Simulation summary

r2SCAN gives Li2InAlSe4 [No. 82] a calculated bandgap of 2.7 eV. HSE06 gives W2AlSb3 [No. 115] (remark: doubtful: it includes the strain energy of another functional's geometry) an enthalpy of formation of 0.3 eV atom⁻¹. PBEsol gives Gd3CuO6 [No. 2] a volume per atom of 13 Å^3/atom. SevenNet-0+D3(BJ) (machine-learned potential) gives Sr2Ca4GeO8 [No. 139] a volume per atom of 15 Å^3/atom.